formula & space group & system & method & remark & result \\
\hline
SrFe2As2 & I4/mmm & (101) surface, 7.5 Å film & DFT (PBE) & doubtful & average nearest-neighbour interatomic distance 2.455 Å; z$_{max}$ − z$_{min}$ of the slab's atomic positions 5.744 Å; closest atom–atom distance 2.248 Å \\
PtNiAl2 & Pmn21 & (100) surface, 4.1 Å film & DFT (PBEsol) & - & average nearest-neighbour interatomic distance 2.430 Å; z$_{max}$ − z$_{min}$ of the slab's atomic positions 2.297 Å; closest atom–atom distance 2.362 Å \\
IPZr & P3m1, No. 156 & two-dimensional (2D) nanosheet, 3 layers thick & PBE+D3(BJ) & - & average nearest-neighbour interatomic distance 2.696 Å; vertical height h between the lowest and highest atoms 15.93 Å; average layer spacing d$_{avg}$ 6.314 Å \\
TiTa2 & P-3m1 & (0001) surface, 11.3 Å film & DFT (PBEsol) & - & average nearest-neighbour interatomic distance 2.678 Å; z$_{max}$ − z$_{min}$ of the slab's atomic positions 9.601 Å; closest atom–atom distance 2.555 Å \\
gallium antimonide (GaSb) & - & film, in (110) orientation,, thickness ≈ 13 Å, P substituted for the outermost Sb & DFT (PBE) & - & average nearest-neighbour interatomic distance 2.554 Å; vertical height h between the lowest and highest atoms 10.72 Å; substituent–host nearest-neighbor distance in the film 2.381 Å \\
N$_3$Ta$_2$W & - & film, in (10-10) orientation,, ca. 9 Å thick, in the ordered crystal's own setting, outermost N sites occupied by P & DFT (PBEsol) & - & average nearest-neighbour interatomic distance 2.126 Å; vertical height h between the lowest and highest atoms 9.392 Å; substituent–host nearest-neighbor distance in the film 2.472 Å \\
(010)-oriented N$_3$Sc$_2$Y surface & Immm, No. 71 & d$_{slab}$ = 4.7 Å & DFT (PBE) & - & average nearest-neighbour interatomic distance 2.169 Å; z$_{max}$ − z$_{min}$ of the slab's atomic positions 2.574 Å; closest atom–atom distance 2.115 Å \\
MoReS$_8$W$_2$ & Pm, No. 6 & two-dimensional (2D) nanosheet, 2 layers thick & PBE+D3(BJ) & - & average nearest-neighbour interatomic distance 2.402 Å; vertical height h between the lowest and highest atoms 9.216 Å; average layer spacing d$_{avg}$ 6.039 Å \\
CoPt & - & film, in (001) orientation,, approximately 9 Å in thickness, {10-10}-oriented in the parent hexagonal frame, rhodium in place of the outermost platinum & DFT (PBEsol) & - & average nearest-neighbour interatomic distance 2.527 Å; vertical height h between the lowest and highest atoms 7.250 Å; substituent–host nearest-neighbor distance in the film 2.477 Å \\
yttrium monochloride (YCl) & R-3m, No. 166 & two-dimensional (2D) nanosheet, 2 layers thick & r2SCAN+D3(BJ) & - & average nearest-neighbour interatomic distance 2.765 Å; vertical height h between the lowest and highest atoms 15.63 Å; average layer spacing d$_{avg}$ 9.307 Å \\
(11-20)-oriented C$_2$CrSc surface & P6$_3$/mmc, No. 194 & d$_{slab}$ = 8.1 Å & DFT (PBE) & doubtful & average nearest-neighbour interatomic distance 1.856 Å; z$_{max}$ − z$_{min}$ of the slab's atomic positions 6.443 Å; closest atom–atom distance 1.444 Å \\
BaLaGaO4 & I4mm & (100) surface, 6.0 Å film & DFT (PBE) & - & average nearest-neighbour interatomic distance 2.101 Å; z$_{max}$ − z$_{min}$ of the slab's atomic positions 4.320 Å; closest atom–atom distance 1.902 Å \\
(11-20)-oriented CPTiW surface & R3m, No. 160 & d$_{slab}$ = 7.8 Å & DFT (PBEsol) & - & average nearest-neighbour interatomic distance 2.163 Å; z$_{max}$ − z$_{min}$ of the slab's atomic positions 6.758 Å; closest atom–atom distance 2.010 Å \\
(110)-oriented Cl$_3$Cs$_2$Li surface & Cmcm, No. 63 & d$_{slab}$ = 12.6 Å & DFT (PBE) & - & average nearest-neighbour interatomic distance 2.708 Å; z$_{max}$ − z$_{min}$ of the slab's atomic positions 11.96 Å; closest atom–atom distance 2.265 Å \\
(11-20)-oriented AgS$_2$Sc surface & R3m, No. 160 & d$_{slab}$ = 7.4 Å & DFT (PBEsol) & - & average nearest-neighbour interatomic distance 2.430 Å; z$_{max}$ − z$_{min}$ of the slab's atomic positions 5.944 Å; closest atom–atom distance 2.406 Å \\
(10-10)-oriented cinnabar-type mercuric selenide surface & - & d$_{slab}$ = 13.5 Å & r2SCAN meta-GGA & - & average nearest-neighbour interatomic distance 2.519 Å; z$_{max}$ − z$_{min}$ of the slab's atomic positions 12.86 Å; closest atom–atom distance 2.496 Å \\
Sn3Ge2Pb & Imm2 & (010) surface, 20.1 Å film & DFT (PBEsol) & - & average nearest-neighbour interatomic distance 2.706 Å; z$_{max}$ − z$_{min}$ of the slab's atomic positions 18.80 Å; closest atom–atom distance 2.654 Å \\
(110)-oriented alpha′-CoFe surface & - & d$_{slab}$ = 6.0 Å & DFT (PBE) & - & average nearest-neighbour interatomic distance 2.429 Å; z$_{max}$ − z$_{min}$ of the slab's atomic positions 4.037 Å; closest atom–atom distance 2.392 Å \\
(11-20)-oriented wurtzite cadmium(II) sulfide surface & - & d$_{slab}$ = 6.2 Å & DFT (PBEsol) & - & average nearest-neighbour interatomic distance 2.471 Å; z$_{max}$ − z$_{min}$ of the slab's atomic positions 4.397 Å; closest atom–atom distance 2.442 Å \\
antimony tribromide (SbBr$_3$) & R-3, No. 148 & two-dimensional (2D) nanosheet, 1 layer thick & r2SCAN+D3(BJ) & - & average nearest-neighbour interatomic distance 2.592 Å; vertical height h between the lowest and highest atoms 3.268 Å; length of lattice vector a 7.261 Å \\
(100)-oriented HfNZr surface & Pmn2$_1$, No. 31 & d$_{slab}$ = 4.9 Å & DFT (PBEsol) & - & average nearest-neighbour interatomic distance 2.105 Å; z$_{max}$ − z$_{min}$ of the slab's atomic positions 3.115 Å; closest atom–atom distance 2.047 Å \\
(110)-oriented Cd$_2$Ni$_3$Sn$_2$ surface & C2/m, No. 12 & d$_{slab}$ = 7.7 Å & DFT (PBE) & - & average nearest-neighbour interatomic distance 2.554 Å; z$_{max}$ − z$_{min}$ of the slab's atomic positions 6.827 Å; closest atom–atom distance 2.489 Å \\
lanthanum aluminum germanide (LaAlGe) & - & film, in (110) orientation,, thickness ≈ 8 Å, Sn substituted for the outermost Al & DFT (PBEsol) & - & average nearest-neighbour interatomic distance 2.696 Å; vertical height h between the lowest and highest atoms 6.426 Å; substituent–host nearest-neighbor distance in the film 2.644 Å \\
iron diantimonide (FeSb$_2$) & Pnnm, No. 58 & (010)-oriented surface, d$_{slab}$ = 6.4 Å & DFT (PBEsol) & doubtful & average nearest-neighbour interatomic distance 2.463 Å; z$_{max}$ − z$_{min}$ of the slab's atomic positions 5.186 Å; closest atom–atom distance 2.435 Å \\
(11-20)-oriented AlIn$_3$P$_4$ surface & P3m1, No. 156 & d$_{slab}$ = 8.1 Å & DFT (PBEsol) & - & average nearest-neighbour interatomic distance 2.447 Å; z$_{max}$ − z$_{min}$ of the slab's atomic positions 6.717 Å; closest atom–atom distance 2.310 Å \\
Mo & - & (111) film, about 8 Å thick, with Nb for the outermost Mo & DFT (PBEsol) & - & average nearest-neighbour interatomic distance 2.603 Å; vertical height h between the lowest and highest atoms 6.928 Å; substituent–host nearest-neighbor distance in the film 2.569 Å \\
(11-20)-oriented AgAl surface & P-6m2, No. 187 & d$_{slab}$ = 7.4 Å & DFT (PBE) & - & average nearest-neighbour interatomic distance 2.715 Å; z$_{max}$ − z$_{min}$ of the slab's atomic positions 5.759 Å; closest atom–atom distance 2.690 Å \\
(100)-oriented Al$_2$In$_2$Sr surface & Imm2, No. 44 & d$_{slab}$ = 9.4 Å & DFT (PBE) & - & average nearest-neighbour interatomic distance 2.912 Å; z$_{max}$ − z$_{min}$ of the slab's atomic positions 7.654 Å; closest atom–atom distance 2.715 Å \\
hexagonal CsMgCl3 & P63/mmc & (11-20) surface, 7.4 Å film & DFT (PBE) & - & average nearest-neighbour interatomic distance 2.693 Å; z$_{max}$ − z$_{min}$ of the slab's atomic positions 6.721 Å; closest atom–atom distance 2.447 Å \\
(11-20)-oriented PbSnTe$_2$ surface & R-3m, No. 166 & d$_{slab}$ = 4.6 Å & DFT (PBE) & - & average nearest-neighbour interatomic distance 2.993 Å; z$_{max}$ − z$_{min}$ of the slab's atomic positions 2.339 Å; closest atom–atom distance 2.969 Å \\
CaInAl2As & P3m1 & (11-20) surface, 4.4 Å film & DFT (PBE) & - & average nearest-neighbour interatomic distance 2.684 Å; z$_{max}$ − z$_{min}$ of the slab's atomic positions 3.526 Å; closest atom–atom distance 2.536 Å \\
(11-20)-oriented MoN$_2$Ti surface & P6$_3$/mmc, No. 194 & d$_{slab}$ = 5.7 Å & DFT (PBE) & - & average nearest-neighbour interatomic distance 2.002 Å; z$_{max}$ − z$_{min}$ of the slab's atomic positions 4.155 Å; closest atom–atom distance 1.951 Å \\